First-principles data

[r2SCAN] Fe8Ni (C2/m), (30-2) surface: work function = 4.12 eV
[r2SCAN] ScMo2O6(211) (P42/mnm): work function = 4.61 eV
[r2SCAN] Zr6In2N(211) (Fm-3m): work function = 3.70 eV
[PBEsol] Y2Cu2Zn(112) (Immm): work function = 3.56 eV
[r2SCAN] Y2TiN(015) (Immm): work function = 3.47 eV
[r2SCAN] MgCu8(301) (I4/mmm): work function = 4.56 eV
[r2SCAN+rVV10] Sr2F5(130) (Ibam): work function = 6.85 eV
[r2SCAN] Ti3MnCo4 (R-3m), (11-20) surface: work function = 4.43 eV
[RPBE] ReGe2 (C2/m), (10-1) surface: work function = 4.51 eV
[r2SCAN] Ti3MoAl2(10-10) (P-3m1): work function = 3.96 eV
[r2SCAN] Mn6AlSi(112) (C2/m): work function = 4.40 eV
[r2SCAN] LiSc4Pt3(103) (I4/mmm): work function = 2.85 eV
[r2SCAN] Zr6N(20-21) (P-31m): work function = 3.20 eV
[r2SCAN] ZrMoN2 (Pnma), (103) surface: work function = 3.80 eV
[r2SCAN+rVV10] BiIn3Te4(105) (I4/mmm): work function = 4.31 eV
[PBEsol] Zr3P(001) (P42/n): work function = 3.82 eV